First-principles data

the transition state in the aqueous cleavage of the As-O bond of As(OH)2-OAs(OH)2 (a cluster model of the native oxide of a III-V compound of As) by HF2⁻, 3 further explicit waters, etchant at 1 mol/L, direct path with no adduct; at this point: As-F forms, As-O breaks and H transfer
functional: ωB97M-V/SMD//B3LYP-D4
WBI of the As–O bond to the leaving group: 0.41
IAO net charge q(As) of the central atom: 1.36 e
leaving-oxygen IAO charge: -0.84 e
Wiberg index of the developing As···F bond: 0.33